DFT results

compound; space group; method; result
LaRuSi; P4/nmm, #129; r²SCAN+rVV10; "density ρ 6.98 g/cc; E_coh 6.07 eV atom⁻¹; total density of states (TDOS) at EF 0.73 per eV per atom"
MnGeO₄; Pbcn, #60; r²SCAN+rVV10; "density ρ 5.85 g/cc; energy above the convex hull of competing phases 58 meV atom⁻¹; E_coh 5.06 eV atom⁻¹"